Computed values

compound & system & method & remark & result \\
\hline
Pca2_1 ZrO$_2$ (011) slab in vacuum (8 cation layers) & polar axis: c, biaxial strain: -1.5%, adsorbates per 37 Å² cell: 1 OH⁻ (positive face) + 1 H⁺ (negative face) & r2SCAN+rVV10 & not checked against measurements & mean cation–anion bond length in cation layer 1 (numbered from the positively polarized face) 2.085 Å; mean cation–anion bond length in cation layer 2 (numbered from the positively polarized face) 2.128 Å; mean cation–anion bond length in cation layer 3 (numbered from the positively polarized face) 2.142 Å; mean cation–anion bond length in cation layer 4 (numbered from the positively polarized face) 2.139 Å; mean cation–anion bond length in cation layer 5 (numbered from the positively polarized face) 2.138 Å; mean cation–anion bond length in cation layer 6 (numbered from the positively polarized face) 2.138 Å \\
m-Hf$_{0.5}$Zr$_{0.5}$O$_2$ (001) slab in vacuum (P21/c, 6 cation layers) & ordered in alternate Hf and Zr planes, 2×1 simulation cell, zero adsorbate coverage & r2SCAN+rVV10 & not checked against measurements & mean metal–ligand bond distance ⟨d⟩ in metal layer 1 numbered from the termination with the higher vacuum level 2.046 Å; mean metal–ligand bond distance ⟨d⟩ in metal layer 2 numbered from the termination with the higher vacuum level 2.131 Å; mean metal–ligand bond distance ⟨d⟩ in metal layer 3 numbered from the termination with the higher vacuum level 2.135 Å; mean metal–ligand bond distance ⟨d⟩ in metal layer 4 numbered from the termination with the higher vacuum level 2.130 Å; mean metal–ligand bond distance ⟨d⟩ in metal layer 5 numbered from the termination with the higher vacuum level 2.123 Å; mean metal–ligand bond distance ⟨d⟩ in metal layer 6 numbered from the termination with the higher vacuum level 2.060 Å \\
freestanding polar orthorhombic (Pmn2_1) HfO$_2$ (101) slab with 6 cation layers & indexed on a 3.4 × 5.1 × 3.8 Å cell, with 1 × (OH⁻ added on the positive face and H⁺ added on the negative face) per 26 Å² cell, faces named by its polarization as cut & r2SCAN+rVV10 & not checked against measurements; the film left that phase as it relaxed, and what it became depends on the search & mean cation–anion bond length in cation layer 1 (numbered from the positively polarized face) 2.077 Å; mean cation–anion bond length in cation layer 2 (numbered from the positively polarized face) 2.131 Å; mean cation–anion bond length in cation layer 3 (numbered from the positively polarized face) 2.129 Å; mean cation–anion bond length in cation layer 4 (numbered from the positively polarized face) 2.126 Å; mean cation–anion bond length in cation layer 5 (numbered from the positively polarized face) 2.133 Å; mean cation–anion bond length in cation layer 6 (numbered from the positively polarized face) 2.093 Å \\